La5YN6 (C2/m), electrons; r²SCAN with spin–orbit coupling (remark: The undoped crystal's own electrons and holes change the coefficient by 10 μV/K or more up to 10¹⁸ per cm³ at 300 K, up to 10¹⁹ at 600 K and up to 10²⁰ at 900 K, and the second set's often at heavier doping and lower temperature too. Those values hang on the gap, and on giving electrons and holes the same relaxation time. r2SCAN usually makes a gap too narrow. HSE06 gives these bands a gap of 0.74 eV); thermoelectric power (TEP) at 600 K with doping of 1e+18 per cubic centimetre -163 μV/K; thermoelectric power (TEP) at 600 K with doping of 1e+19 per cubic centimetre -236 μV/K; thermoelectric power (TEP) at 600 K with doping of 1e+20 per cubic centimetre -163 μV/K; thermoelectric power (TEP) at 600 K with doping of 1e+21 per cubic centimetre -48 μV/K
monoclinic silicon diphosphate; DFT (r2SCAN); εs 6.0